Computed values

| compound | space group | system | method | remark | result |
|---|---|---|---|---|---|
| GaPO2Se2 | P1 | - | r²SCAN+D3(BJ)-ATM | - | average electronic part of the relative permittivity 4.238; long-wavelength refractive index n∞ averaged over polarisation directions 2.059 |
| Mg4SiGeO8 | I-4 | - | r²SCAN+D3(BJ)-ATM | - | average electronic part of the relative permittivity 2.752; long-wavelength refractive index n∞ averaged over polarisation directions 1.659; double refraction (ne − no) -0.010 |
| MgCa3C6 | Pm | - | PBEsol | - | average electronic part of the relative permittivity 6.340; long-wavelength refractive index n∞ averaged over polarisation directions 2.518 |
| ZnCdS2 | I-42d | - | r²SCAN | - | average electronic part of the relative permittivity 5.497; long-wavelength refractive index n∞ averaged over polarisation directions 2.345 |
| MgCd3SeS3 | R3m | - | r²SCAN | - | average electronic part of the relative permittivity 5.152; long-wavelength refractive index n∞ averaged over polarisation directions 2.270 |
| SrLuAuS3 | Cmcm | - | r²SCAN | - | average electronic part of the relative permittivity 6.444; long-wavelength refractive index n∞ averaged over polarisation directions 2.538 |
| sodium tin bromide | Cmc2_1 | - | HLE16 | doubtful | average electronic part of the relative permittivity 3.304; long-wavelength refractive index n∞ averaged over polarisation directions 1.818 |
| Zn4SiGeO8 | F-43m | - | LDA | - | average electronic part of the relative permittivity 4.199; long-wavelength refractive index n∞ averaged over polarisation directions 2.049; double refraction (ne − no) 0.000 |
| LaCoPoO6 | P312 | +3% biaxial strain in the (0001) plane | PBEsol | doubtful | average electronic part of the relative permittivity 10.48; long-wavelength refractive index n∞ averaged over polarisation directions 3.238 |
| double perovskite MoMgBa2O6 | - | - | AM05 | - | average electronic part of the relative permittivity 4.902; long-wavelength refractive index n∞ averaged over polarisation directions 2.214; double refraction (ne − no) 0.000 |
| In2Al3As3P2 | Imm2 | at 6 GPa | PBEsol | doubtful | average electronic part of the relative permittivity 9.863; long-wavelength refractive index n∞ averaged over polarisation directions 3.141 |
| Tl2HgF2 | I4/mmm | - | r²SCAN | - | average electronic part of the relative permittivity 4.975; long-wavelength refractive index n∞ averaged over polarisation directions 2.231 |
| Ag2La2Ba2SeS5 | Cm | - | r²SCAN | - | average electronic part of the relative permittivity 6.001; long-wavelength refractive index n∞ averaged over polarisation directions 2.450 |
| orthorhombic lanthanum indate | Pnma | -0.75% uniaxial strain parallel to [100] | r²SCAN+D4 | - | average electronic part of the relative permittivity 4.475; long-wavelength refractive index n∞ averaged over polarisation directions 2.115 |
| AlTaO4 | F-43m | on the lattice of GaTaO4 | LDA | - | average electronic part of the relative permittivity 2.236; long-wavelength refractive index n∞ averaged over polarisation directions 1.495; double refraction (ne − no) 0.000 |
| PbCaRb2O4 | P2/m | - | r²SCAN | - | average electronic part of the relative permittivity 3.934; long-wavelength refractive index n∞ averaged over polarisation directions 1.984 |
| YCdRbBr5Cl | P1 | +2% uniaxial strain parallel to [001] | r²SCAN+D3(BJ) | - | average electronic part of the relative permittivity 2.842; long-wavelength refractive index n∞ averaged over polarisation directions 1.686 |
| BiInRb2Br4Cl2 | P1 | - | PBEsol | doubtful | average electronic part of the relative permittivity 5.042; long-wavelength refractive index n∞ averaged over polarisation directions 2.245 |
| Ga4CdP4Se | R3m | -1% uniaxial strain parallel to [0001] | PBEsol | doubtful | average electronic part of the relative permittivity 10.34; long-wavelength refractive index n∞ averaged over polarisation directions 3.216 |
| SrCaBr4 | Cmmm | - | PBEsol | - | average electronic part of the relative permittivity 3.106; long-wavelength refractive index n∞ averaged over polarisation directions 1.762 |
| AlAgSiSe4 | I-4 | - | r²SCAN | - | average electronic part of the relative permittivity 6.219; long-wavelength refractive index n∞ averaged over polarisation directions 2.494; double refraction (ne − no) -0.047 |
| HgK2SiS3Se | Cm | - | N12 | - | average electronic part of the relative permittivity 5.043; long-wavelength refractive index n∞ averaged over polarisation directions 2.246 |
| BaZnO2 | P3121 | -2.4% uniaxial strain along [0001] | EV93 | - | average electronic part of the relative permittivity 3.972; long-wavelength refractive index n∞ averaged over polarisation directions 1.993; double refraction (ne − no) 0.003 |
| BiTlAg2Cl6 | R3 | - | PBEsol | - | average electronic part of the relative permittivity 4.572; long-wavelength refractive index n∞ averaged over polarisation directions 2.138 |
| SnAuAs | R3m | - | PBEsol | doubtful | average electronic part of the relative permittivity 13.04; long-wavelength refractive index n∞ averaged over polarisation directions 3.611 |
| Cs2Ba2AsSb | P4mm | at 2 GPa | r²SCAN+D4 | doubtful | average electronic part of the relative permittivity 6.325; long-wavelength refractive index n∞ averaged over polarisation directions 2.515 |
| MgBe3S2Te2 | Amm2 | - | PBEsol | doubtful | average electronic part of the relative permittivity 6.448; long-wavelength refractive index n∞ averaged over polarisation directions 2.539 |
| Ga5AlP4As2 | P3m1 | - | PBEsol | doubtful | average electronic part of the relative permittivity 13.73; long-wavelength refractive index n∞ averaged over polarisation directions 3.706 |
| ZnCdMg2O4 | P-4m2 | - | r²SCAN+D3(BJ)-ATM | - | average electronic part of the relative permittivity 3.693; long-wavelength refractive index n∞ averaged over polarisation directions 1.922 |
| magnesium telluride | F-43m | +4.5% shear deformation between [001] and [110] | LDA | - | average electronic part of the relative permittivity 5.672; long-wavelength refractive index n∞ averaged over polarisation directions 2.382 |
| Sr2CN2F2 | P-3m1 | - | LDA | - | average electronic part of the relative permittivity 2.701; long-wavelength refractive index n∞ averaged over polarisation directions 1.644; double refraction (ne − no) 0.195 |
| Ga2SiTe | I-42d | -2% uniaxial strain parallel to [001] | r²SCAN | doubtful | average electronic part of the relative permittivity 12.27; long-wavelength refractive index n∞ averaged over polarisation directions 3.503 |